Calculated properties

| Formula | Symmetry | Case | Functional | Conduction band minimum below the vacuum level [eV] |
|---|---|---|---|---|
| orthorhombic ordered InSe0.5S0.5 (110) | Pmn21 | film thickness 11.4 Å | DFT-r2SCAN | 4.80 |
| trigonal GaSiO3 (10-10) | P-31m | film thickness 8.1 Å | DFT-PBEsol | 4.37 |